{"compound": "α-cristobalite SiO2(101) with 4.9 single silanols per nm²", "system": "C atom (bonded to 3 H and C; one of 2 alike) of intact adsorbed GaMe2(OiPr), coverage 0.61 per nm²", "method": "r²SCAN ΔSCF on r²SCAN+rVV10 geometries", "remark": "not checked against measurements", "core-level C 1s binding-energy shift (relative to C bonded to 3 H and C in gaseous GaMe2(OiPr), a mean over 2 such atoms) [eV]": -0.10, "initial-state part of the C 1s shift (relative to C bonded to 3 H and C in gaseous GaMe2(OiPr), a mean over 2 such atoms) [eV]": 0.53, "final-state (screening) part of the C 1s shift (relative to C bonded to 3 H and C in gaseous GaMe2(OiPr), a mean over 2 such atoms) [eV]": -0.63}